{"compound": "Si(100)-(2×1), with one H on each dimer atom", "system": "etch step (*O)2(*SiH)SiF + HF(g) + H2O(g) → (*O)(*SiH)SiF2 + *OH + H2O(g) (HF breaking the Si-O back bond, with H2O as the proton's relay; O inserted in two of its back bonds), 1.18 nm² cell", "method": "transition-state theory on HSE06-D3(BJ)//r²SCAN+rVV10 with a CCSD(T) cluster correction", "remark": "r2SCAN+rVV10 missed its lab check on barriers", "log10 of the rate constant in s⁻¹ for passage from the adsorbed state through the TS at 25 °C": -3.0, "log10 of the rate constant in s⁻¹ for passage from the adsorbed state through the TS at 250 °C": 3.1, "log10 of the rate constant in s⁻¹ for passage from the adsorbed state through the TS at 600 °C": 6.4}
{"compound": "low quartz (O2Si)", "system": "phosphorus substitutional on silicon paired with the hydrogen interstitial, charge 0", "method": "r2SCAN meta-GGA", "Bader charge of one O atom 1.7 Å from the defect center [e]": -1.58, "2-atom average of the O net atomic charge (Bader) at 1.8 Å from the defect center [e]": -1.56, "Bader charge of one O atom 2.4 Å from the defect center [e]": -1.57, "2-atom average of the Si net atomic charge (Bader) at 2.7 Å from the defect center [e]": 3.23, "Bader charge of one O atom 2.7 Å from the defect center [e]": -1.61, "Bader charge of one O atom 2.8 Å from the defect center [e]": -1.61}
{"compound": "polar orthorhombic (Pca21) HfO2 with Ni on 9.38% of the cation sites and compensating vacancies on 4.69% of the O sites", "system": "stress-free, one quasi-random Hf29Ni3O61 cell, lowest unconstrained path found for polarization reversal in 32 formula units", "method": "r2SCAN meta-GGA", "remark": "not checked against measurements; its saddle is one of uniform reversal", "polarization switching barrier [meV per formula unit]": 32.4}
{"compound": "Cl-covered Al(111) at a coverage of 10.9 Cl atoms/nm², starting from the clean surface", "system": "removal of one surface atom as AlCl3(g), 0.83 nm² cell", "method": "r²SCAN+rVV10", "remark": "not checked against measurements; a rebuilt layer, which a real surface needn't reach; an upper bound", "removal energy at the easiest site found, with any ligands taken from the surface [eV]": 1.26}